Calculations on interstitial H at the coincidence interface of RuAl(110) with O-terminated α-quartz SiO2(0001) (most stable site, one solute atom per 1.26 nm², matched at 10:6 surface cells, rotated by 0°, SiO2 strained by 1.1% and -1%) with r2SCAN meta-GGA (remark: an idealized interface, with no sites tried inside the SiO2; the partner has distorted; may not be fully relaxed; the host has moments that may be an artifact; the interface was relaxed in a higher electronic state) yield a nearest Ru neighbour distance from the H solute of 1.77 angstrom, a nearest Al neighbour distance from the H solute of 2.11 angstrom, a Bader partial charge of the H impurity atom of -0.36 e and a hydrogen solute atomic volume from Voronoi analysis of 14.9 Å³.